[r²SCAN+rVV10] Sr3AlAs3 [Cmce], at 300 K: frequency ω at which the normalized cumulative κL reaches 50% = 36 1/cm, frequency ω at which the normalized cumulative κL reaches 90% = 101 1/cm